First-principles data

rock-salt RbI (Fm-3m), on the r2SCAN+rVV10 structure
functional: G0W0@r2SCAN
calculated direct band gap: 6.51 eV
expt.: band gap 6.1 eV (rocksalt)